First-principles data

At the r2SCAN+rVV10 level, monoclinic N₅Zr₆ (C2/m) shows a r2SCAN+rVV10 work of adhesion W_ad with Mg(0001) of 1.27 J/m2, an interface energy with Mg(0001) (r2SCAN+rVV10) of 1.26 J/m2 and a r2SCAN+rVV10 wetting ratio with Mg(0001) of 0.90. At the r2SCAN+rVV10 level, grossite CaAl₄O₇(110) covered by rhombohedral Sb(0001), coincidence cell 2 (remark: this method failed a lab check: work of separation) shows a work per unit area to separate the interface into two free surfaces of 0.649 J/m2. At the r2SCAN+rVV10 level, R-3m Y2C(10-14) on Pmc21 AlInN2(110) [wurtzite (10-10)] (remark: this method failed a lab check: work of separation) shows a work per unit area to separate the interface into two free surfaces of 2.10 J/m2. At the r2SCAN+rVV10 with HSE06 band edges level, hexagonal MoTe₂(0001) covered by rhombohedral Sb₂Te₂Se(0001) shows a valence-band edge of Sb₂Te₂Se above that of MoTe₂ of 0.496 eV and a conduction-band edge of Sb₂Te₂Se above that of MoTe₂ of -0.506 eV. According to r2SCAN+rVV10 with HSE06 band edges, R-3m RbNdO2(10-14) on R-3c Al2O3(11-23) (remark: 4f levels left out) has a valence-band edge of RbNdO₂ above that of Al₂O₃ of 0.491 eV and a conduction-band edge of RbNdO₂ above that of Al₂O₃ of -2.92 eV. At the r2SCAN+rVV10 with HSE06 band edges level, P63cm GdInO3(10-10) on I41/amd HfSiO4(100) (remark: 4f levels left out) shows a valence-band edge of GdInO₃ above that of HfSiO₄ of 0.802 eV and a conduction-band edge of GdInO₃ above that of HfSiO₄ of -2.95 eV. According to HSE06 + SOC, GaSb/In0.5Ga0.5As0.5625Sb0.4375 on GaSb(001) has a conduction-band edge of In₀.₅Ga₀.₅As₀.₅₆₂₅Sb₀.₄₃₇₅ above that of GaSb of -0.587 eV, a valence-band edge of GaSb above that of In₀.₅Ga₀.₅As₀.₅₆₂₅Sb₀.₄₃₇₅ of 0.239 eV, a calculated E_g(GaSb) of 0.589 eV and a calculated E_g(In₀.₅Ga₀.₅As₀.₅₆₂₅Sb₀.₄₃₇₅) of 0.241 eV. According to r2SCAN+rVV10, cubic Sc₄C₃(100) covered by scheelite-type ZrGeO₄(001) has a shortest interatomic distance across the interface of 2.00 angstrom. According to r2SCAN+rVV10, I4/mmm Ba4As2O(001) on R-3m Ge4As2Te7(0001), fit 2 has a work per unit area to separate the interface into two free surfaces of 0.606 J/m2, a shortest interatomic distance across the interface of 2.70 angstrom and a potential step due to the interface dipole of -1.39 eV. According to HSE06 with r2SCAN's spin-orbit shift, 1L-MoTeSe/1L-MoSe₂ has a calculated E_g(MoSe₂) of 1.79 eV and a calculated E_g(MoTeSe) of 1.59 eV. According to r2SCAN+rVV10, P6322 Ni3N(0001) on I41/amd NbBO4(110) has a shortest interatomic distance across the interface of 1.88 angstrom. According to r2SCAN+rVV10, kesterite Cu₂ZnSnS₄(001) covered by orthorhombic Gd₃NbO₇(010) has a work per unit area to separate the interface into two free surfaces of 0.961 J/m2 and a shortest interatomic distance across the interface of 1.67 angstrom.